Simulation summary

wurtzite indium(III) antimonide (space group P6$_{3}$mc, hexagonal), iron-for-indium substitution (Fe$_{In}$) / the study of a defect (r²SCAN+rVV10, against HSE06's band edges) / defect formation energy E$_{f}$ (E$_{F}$ at midgap, most favorable chemical potentials): 1.30 eV
CdAl4As4S (space group Pmn21) / HSE06 / heat of formation: -0.66 eV/atom
Ti7SiN8 (space group Fm-3m) / PBEsol / magnetic moment: 0.00 Bohr magnetons per atom
Sr7PbNb16O32 (space group Cm) / r²SCANh / theoretical electronic band gap E$_{g}$ with SOC included: 0.96 eV / D$_{calc}$: 6.27 g/cm^3
Hg$_{2}$Mg$_{3}$Se$_{5}$ (space group I$\bar{4}$m2, tetragonal), (001) surface plane / r²SCAN+rVV10 / surface energy: 0.27 J/m2
VAgN$_{2}$ (space group I$\bar{4}$2d, tetragonal) / r2SCAN / mean atomic volume: 12.9 Å^3/atom
LaNb3O9 (space group C2/m) / HSE06 / theoretical E$_{gap}$: 3.33 eV; vs expt.: LaNb3O9 (perovskite): band gap 3.22 eV
SrRh4Sb2 (space group P42/mnm) / RPBE (remark: −0.03 eV on another face) / difference in energy of adsorption (N minus O) at the GGA-RPBE level: 0.172 eV
Ba3Pt4Bi4 (space group C2/m) / r2SCAN / heat of formation: -0.77 eV/atom
Bi$_{2}$OSe$_{2}$ (space group P4/nmm, tetragonal) / rev-vdW-DF2 / interlayer slip barrier per unit area: 14.65 meV Å⁻² / sliding energy barrier (higher value if there are two interlayer gaps): 14.65 meV Å⁻²
Sn$_{2}$Pd$_{2}$Sc (space group Pmmn, orthorhombic), (100) surface plane / r2SCAN / work function: 4.27 eV
SrCoRuO5 (space group C2/c), (11-2) surface / r2SCAN / energy of adsorption of H$_{2}$O at a metal or metalloid ion site: -0.79 eV / energy of adsorption of NH$_{3}$ at a metal or metalloid ion site: -1.16 eV / E$_{ads}$(H$_{2}$O) − E$_{ads}$(NH$_{3}$) on a metal or metalloid ion: 0.37 eV